First-principles data

We ran Boltzmann equation in the hybrid HSE06, with Ca's mass set to 87.6 on Ca2Hf7O16 (space group R-3) (temperature: 300, grain: 20, mass of: Ca, mass: 87.6) and found that its off-diagonal share of the phonon thermal conductivity at room temperature in an HSE06 BTE calculation with the mass of one atomic species changed is 15.28 %, its proportion of heat-carrying phonon scattering due to 4-phonon interactions at room temperature (Peierls-Boltzmann equation, HSE06 hybrid functional, one element assigned a different mass) is 6.3 %, its Λ50% of κL accumulation (300 K, BTE, HSE06, one element's mass changed) is 36.1 nm, its a-axis lattice thermal conductivity at room temperature (BTE, HSE06, atomic mass of one element modified) is 4.35 W m-1 K-1, its BTE-calculated LTC along the b axis at room temperature using the HSE06 hybrid functional with one element assigned a different mass is 4.35 W m-1 K-1 and its κph parallel to c at room temperature from the Peierls–Boltzmann equation at the HSE06 level, with one element assigned a different mass is 4.13 W m-1 K-1.
When the (101) surface of defect chalcopyrite CdGa2Se4 (space group I-4) is calculated with r²SCAN, the surface energy σ is 0.5 J/m².
When monoclinic ThNiGe3 (space group P2/m, no. 10) is calculated with r²SCAN, the net magnetic moment μ is 0.0 μ_B/atom.
When orthorhombic Ba3Ge2Si2 (space group Immm, no. 71) is calculated with r²SCAN, the net magnetic moment μ is 0.0 μ_B/atom.
We ran r2SCAN+rVV10 on NbBr2Cl2 (space group Immm) and found that its mass density is 4.03 g/cm^3, its energy above the convex hull of competing phases is -9 meV atom⁻¹ and its cohesive energy Ec is 3.79 eV per atom.
We ran r2SCAN+U on orthorhombic GeVO4 (space group Cmmm, no. 65) and found that its largest atomic magnetic moment is 0.79 μ_B, its magnetisation μ0M is 0.00 T and its E(lowest non-FM order) − E(FM) is -12 meV per magnetic atom.
When FeB-type TiSi (space group Pnma) is calculated with G0W0 from r2SCAN, the hot-electron lifetime at 2 eV (G0W0) is 6.1 fs, the λ_IMFP of electrons at an energy of 2 eV (G0W0) is 1.11 nm, the λ_IMFP of electrons at an energy of 5 eV (G0W0) is 0.5 nm, the G0W0 hole lifetime at 2 eV is 7.6 fs and the G0W0 hole inelastic mean free path at 2 eV is 2.1 nm.
When tetragonal Ba4ZrTi3O12 (space group I4mm, no. 107) is calculated with G0W0 from r2SCAN, with spin-orbit coupling where it matters, averaged at 300 K, over all directions, the average electron effective mass me* from G0W0 is 0.677 m_0.
When monoclinic Hg2ZnSe3 (space group Cc, no. 9) is calculated with r2SCAN+rVV10, the volume per atom is 27 Å³ per atom.
When orthorhombic Ba2Sc2O5 (space group Ima2, no. 46) is calculated with r2SCAN with independent particles and HSE06's gap, where absorption reaches 1 per μm (remark: 0.48 eV above the gap), the absorption onset (α = 1 μm⁻¹) is 4.69 eV.
When the (001) surface of K3BrCl2 (space group Immm) is calculated with r2SCAN+rVV10, the surface energy σ is 0.2 J/m².
When orthorhombic Hf2Sn (space group Pnma, no. 62) is calculated with r²SCAN, the theoretical band gap is 0.0 eV.
When ferroelectric LiNbO3 (space group R3c) is calculated with r²SCAN, the low-frequency dielectric constant is 34. Experiment gives it a static permittivity of 28 (single crystal, along polar axis).
We ran r²SCAN on the (101) surface plane of tetragonal SrSmAlO4 (space group I4mm, no. 107) and found that its surface energy σ is 1.6 J/m².
When Ta4FeGa (space group P4/mcc) is calculated with r²SCAN, the net magnetic moment μ is 0.0 μ_B/atom.
When orthorhombic LiMg6Ga (space group Amm2, no. 38) is calculated with r²SCAN, the net magnetic moment μ is 0.0 μ_B/atom.
We ran r2SCAN+rVV10 on rhombohedral Hg4TeSe3 (space group R3m, no. 160) and found that its net magnetic moment μ is 0.0 μ_B/atom.
We ran Boltzmann equation in r2SCAN+rVV10 on PbSnO3 (space group R-3) and found that its off-diagonal share of the lattice thermal conductivity at room temperature from r2SCAN Boltzmann transport is 2.29 %, its κL,max/κL,min at room temperature (r2SCAN, BTE) is 5.95, its lowest principal lattice thermal conductivity at room temperature from the phonon Boltzmann equation with r2SCAN force constants is 1.99 W m-1 K-1, its r2SCAN BTE mode-averaged phonon linewidth normalized by frequency at room temperature is 1.31 % and its mean κ_lat at room temperature obtained by solving the phonon Boltzmann equation with r2SCAN force constants is 8.56 W m-1 K-1.
We ran r2SCAN+rVV10 on the (11-20) surface plane of rhombohedral HgCd4S5 (space group R3m, no. 160) and found that its surface energy σ is 0.5 J/m².
When cubic MnOs (space group Pm-3m, no. 221) (double counting: fixed, bands: r2scan, kelvin: 600) is calculated with r2SCAN+DMFT at 600 K with a fixed double counting, the resistivity change with the assumed scattering rate scaled by 0.1 is 24 %, the paramagnetic-state power factor at 600 K from dynamical mean-field theory is 0.2 μW/(cm K²) and the κel (DMFT, PM phase, T = 600 K) is 26.2 W m-1 K-1.
When rhombohedral zinc carbodiimide (ZnCN2) (space group R-3m, no. 166) is calculated with HSE, the theoretical lowest direct bandgap is 4.77 eV.
When hexagonal V3AlC2 (space group P63/mmc, no. 194) is calculated with r²SCAN, the compression modulus is 211 GPa.
When rhombohedral MgMnTe2 (space group R-3m, no. 166) is calculated with r2SCAN+DMFT at 600 K with no U on the anions, paramagnetic, at long wavelengths, the static electronic refractive index (DFT+DMFT) is 2.74.
We ran r2SCANh on hatchite (TlAgPbAs2S5) and found that its electronic contribution to the dielectric constant is 7.22, its frequency of the softest optical mode at the Brillouin-zone center is 20 1/cm and its highest zone-centre vibrational frequency including the LO shift is 387 1/cm.
When the (100) surface of Pd2InAl (space group Fm-3m) is calculated with r²SCAN, the work function Φ is 4.6 eV.
When tetragonal ZnInAlS4 (space group I-4, no. 82) is calculated with HSE, the theoretical lowest direct bandgap is 3.34 eV.
We ran phonons at Γ and the response to a field (r2SCAN) on MgCdS2 (space group P-4m2) and found that its static relative permittivity supplied to AMSET is 7.5 and its polar phonon effective energy ħω_eff is 40 meV.
When orthorhombic LiZn2F5 (space group Cmcm, no. 63) is calculated with r2SCAN's bands fitted to HSE06's (with spin-orbit coupling), the band gap used in the calculation (HSE06 with spin-orbit coupling) is 6.58 eV.
When orthorhombic sulfurous anhydride (SO2) (space group Aea2, no. 41) is calculated with r2SCAN+rVV10, the net magnetic moment μ is 0.0 μ_B/atom.
We ran at 1064 nm, r2SCAN carried to HSE06's gap by Miller's rule on monoclinic tellurium pentoxide (Te2O5) (space group P21, no. 4) (wavelength: 1064) and found that its maximum phase-matched effective nonlinear coefficient at 1064 nm is 15.76 pm/V, its squared phase-matched non-linear coefficient over refractive index cubed at 1064 nm is 27.13 pm²/V², its powder d_eff (λ = 1064 nm) is 13.36 pm/V and its maximum SHG coefficient d for parallel pump and harmonic polarizations at 1064 nm is 23.51 pm/V.
We ran r²SCAN on the (104) surface plane of tetragonal LaMn2Ge2 (space group I4/mmm, no. 139) and found that its work function Φ is 3.6 eV.
We ran r²SCAN on the (111) surface plane of orthorhombic Fe4Ni5Zn (space group Pmmm, no. 47) and found that its surface energy σ is 2.3 J/m².